With DFT-r2SCAN, we obtain for LuMn2 (Cmcm, No. 63) a ΔEf of -0.10 eV atom⁻¹.